Computed values

Within r2SCAN, the (101̄0) surface of C2 P1 Ti3 (P6₃/mmc) is found to have a surface energy per unit area of 1.92 J/m2.
Within r2SCAN, the (105) surface of LiGeSbTe3 (Imm2) is found to have a surface energy per unit area of 0.20 J/m2.
Within r2SCAN, the (110) surface of rubidium lanthanum sulfide (RbLaS₄) (P4/nbm) is found to have a surface energy per unit area of 0.33 J/m2.
Within r2SCAN, the (110) surface of trirutile FeTa₂O₆ is found to have a surface energy per unit area of 1.00 J/m2.
Within r2SCAN+rVV10, the (111) surface of calcium tin selenide (Ca₃SnSe₄) (P4/mmm) is found to have a surface energy per unit area of 0.55 J/m2.
Within r2SCAN, the (001) surface of HfTiSb (I4/mmm) is found to have a surface energy per unit area of 1.44 J/m2.
Within r2SCAN+rVV10, the (101) surface of Ge2 O7 Sr2 Zn1 (P4̄2₁m) is found to have a surface energy per unit area of 1.04 J/m2.
Within r2SCAN, the (130) surface of W2Mo3Si3 (Ibam) is found to have a surface energy per unit area of 2.71 J/m2.
The (211) surface of inverse spinel NiFe₂O₄ (Imma) was studied in r2SCAN (remark: may be polar), where its surface energy per unit area equals 1.53 J/m2.
The (111) surface of potassium sodium gallium oxide (KNa₂GaO₃) (Pnma) was studied in r2SCAN, where its surface energy per unit area equals 0.73 J/m2.
The (101̄3) surface of titanium vanadium gallium nitride (TiVGaN) (P6₃mc) was studied in r2SCAN, where its surface energy per unit area equals 2.06 J/m2.
Within r2SCAN, the (112) surface of LiTiGa6 (P4/mmm) is found to have a surface energy per unit area of 0.72 J/m2.
The (100) surface of rubidium potassium telluride (RbKTe) (P4/nmm) was studied in r2SCAN+rVV10, where its surface energy per unit area equals 0.30 J/m2.
Within r2SCAN, the (103) surface of defect chalcopyrite ZnGa₂Se₄ is found to have a surface energy per unit area of 0.53 J/m2.
Within r2SCAN+rVV10, the (21-30) surface of Y2In (P63/mmc) (remark: perhaps lowered by a distortion) is found to have a surface energy per unit area of 1.20 J/m2.
The (100) surface of yttrium molybdenum nitride (YMoN₃) (C2/c) was studied in r2SCAN+rVV10, where its surface energy per unit area equals 1.86 J/m2.
Within r2SCAN, the (010) surface of barium copper selenide (BaCu₃Se₃) (Immm) is found to have a surface energy per unit area of 0.35 J/m2.
The (310) surface of Zn2Sn2AsP3 (C2) was studied in r2SCAN (remark: may be polar), where its surface energy per unit area equals 0.88 J/m2.
The (112̄) surface of magnesium indium fluoride (MgInF₅) (C2/c) was studied in r2SCAN, where its surface energy per unit area equals 0.49 J/m2.
Within r2SCAN, the (201̄) surface of bismuth scandium sulfide (Bi₃ScS₆) (P2₁/m) is found to have a surface energy per unit area of 0.24 J/m2.
The (112) surface of AgCuZnSnTe4 (I-4) was studied in r2SCAN+rVV10, where its surface energy per unit area equals 0.47 J/m2.
The (01-18) surface of MgTi3Co4 (R-3m) was studied in r2SCAN, where its surface energy per unit area equals 2.28 J/m2.
Within r2SCAN, the (0001) surface of hafnium gallium carbide (Hf₄GaC₂) (P6₃/mmc) is found to have a surface energy per unit area of 1.91 J/m2.
Within r2SCAN+rVV10, the (110) surface of MgCdSe2 (Pna21) is found to have a surface energy per unit area of 0.51 J/m2.